## B-substituted NiAl(100) (Al-terminated, one Al → B, site depth 5.7 Å)
rev-vdW-DF2 results
Δz of B from the topmost clean-surface atoms (positive outward): -5.78 Å
distance of B from the ideal lattice position: 0.05 Å
nearest B–Ni separation: 2.27 Å
q_Bader(B): -0.21 e
max. host atom displacement: 0.25 Å